Calculated properties

r2SCAN+U run on Ca3CuNi2(PO4)4 in C2/c finished: oxygen 2p occupation number per atom = 5.1, O 2p-band center vs. VBM (occupied states) = -3.00 eV
DFT-r2SCAN run on ScIr₆Si₄ in P-6m2 finished: scandium 3d occupation number per atom = 1.8, occupied Sc 3d band centre relative to EF = -2.71 eV, iridium 5d occupation number per atom = 8.1, occupied Ir 5d band centre relative to EF = -3.63 eV, silicon 3p occupation number per atom = 2.8, occupied Si 3p band centre relative to EF = -5.10 eV